Calculated properties

When ordered NaBa0.5Sr0.5As (space group No. 115) is calculated with N12 (remark: doubtful), the mean electronic relative permittivity is 7.205 and the long-wavelength refractive index (mean over directions) is 2.684. We ran DFT (LDA) on ordered Ba0.5Ca0.5 (space group No. 65) (using the BaSr cell parameters) and found that its density of states within about 0.2 eV of the Fermi level is 1.414 states/eV per atom and its mean Fermi velocity is 2.346 10⁵ m/s.